First-principles data

Formula  Space group  Theory  Result
sodium cobalt sulfide NaCo5S8  C2/m  r2SCAN meta-GGA  formation energy -0.57 eV/atom
La2Ni5Zn5  Pmmm  r2SCAN meta-GGA  mean Bader charge (La) 1.45 e; mean Bader charge (Ni) -0.45 e; mean Bader charge (Zn) -0.13 e
CsTlPuTe<sub>3</sub>  P2<sub>1</sub>/m, #11  r²SCAN+rVV10  states at the Fermi level per eV per atom of its element (Tl 6s) 0.12; states at the Fermi level per eV per atom of its element (Tl 6p) 0.052; states at the Fermi level per eV per atom of its element (Pu 6d) 0.078; states at the Fermi level per eV per atom of its element (Pu 5f) 1.45; states at the Fermi level per eV per atom of its element (Te 5s) 0.002; states at the Fermi level per eV per atom of its element (Te 5p) 0.17
LiTlReCl<sub>6</sub>  P-31c, #163  r²SCAN+rVV10  band centre from the valence band top (filled shells, Cl 3p) -2.93 eV
C<sub>12</sub>H<sub>14</sub>CoN<sub>4</sub>O<sub>6</sub>  P-1, #2  r²SCAN+rVV10 shifted to the HSE06 gap  onset of direct absorption at 1 per μm 3.19 eV; calculated onset above band gap 0.03 eV; onset of direct absorption at 10 per μm 3.69 eV; direct absorption at 589 nm 0.00 per μm; efficiency of an ideal solar cell 0.5 μm thick by direct absorption 2.7 %
GaSnGe<sub>2</sub>  I-42d, #122  r2SCAN meta-GGA  mean Bader basin volume (Ga) 20.4 Å³; mean Bader basin volume (Sn) 28.9 Å³; mean Bader basin volume (Ge) 27.0 Å³
Hf<sub>4</sub>IrSi  P4/mcc, #124  r2SCAN meta-GGA  states at the Fermi level per eV per atom of its element (Hf 5d) 1.29; states at the Fermi level per eV per atom of its element (Ir 5d) 0.49; states at the Fermi level per eV per atom of its element (Si 3p) 0.18
Mg4RhIrGe2  P-6m2  r2SCAN meta-GGA  mean interband ε2 from 800 to 2500 nm 14
Rb4OICl  Cmcm  HSE06 hybrid DFT  calculated least direct gap 1.88 eV; calculated band gap with spin-orbit coupling 1.88 eV; calculated least direct gap with spin-orbit coupling 1.88 eV
Na2ZnSn2S6  Fdd2  r²SCAN+rVV10  mean Bader basin volume (Na) 10.6 Å³; mean Bader basin volume (Zn) 13.2 Å³; mean Bader basin volume (Sn) 17.7 Å³; mean Bader basin volume (S) 33.9 Å³
SrNi<sub>5</sub>Ge<sub>2</sub>  Immm, #71  r2SCAN meta-GGA  interband ε2 (0.5 eV) 78; interband ε2 (0.75 eV) 54; interband ε2 (1 eV) 39; interband ε2 (1.25 eV) 34; interband ε2 (1.5 eV) 27; interband ε2 (2 eV) 15
BaZnOSe  P3m1  r2SCAN meta-GGA  mean Bader basin volume (Ba) 26.6 Å³; mean Bader basin volume (Zn) 14.3 Å³; mean Bader basin volume (O) 16.7 Å³; mean Bader basin volume (Se) 34.3 Å³